DFT results

Al2SiO5 in Pnma, in the Ga2SiO5 lattice by PBE => hole mass (harmonic mean over directions) 2.689 m_e
TaAs in I41md by PBEsol => volume 17.1 Å³ per atom
ScGaAl2O6 in Cm by MACE-MPA-0 (machine-learned potential) => bulk modulus 163 GPa
CoCu in P63/mmc by PBEsol => lattice constant a 2.455 Å, lattice constant c 8.310 Å, density 9.377 g/cm³, mean distance to the nearest neighbour 2.455 Å